DFT results

According to LAK on r2SCAN geometries, a Zn atom (bonded to 4 O; 3.28 Å from the defect) at an O vacancy holding one H (charge -1; as H on metal; the missing O was bonded to 2 Ga and 2 Zn; nearest metals Zn at 2.0 Å, Ga at 2.0 Å, Zn at 2.0 Å, Ga at 2.4 Å and Zn at 3.3 Å) in non-crystalline InGaZnO4 (remark: such values missed their lab check; a learned potential made the glass; metals trap two of the electrons, and in HSE06 such forms are almost never as stable as charge +1; the sign means little, as η is near 1) has a quadrupole coupling C_Q of ⁶⁷Zn of 24.2 MHz.